Computed values

With DFT-PBEsol, we obtain for tetragonal AlCu (#123) (remark: doubtful: the cell and its end members may not have kept one structure) a mixing energy relative to Cu and Al in the Fm-3m structure of -162.3 meV/atom.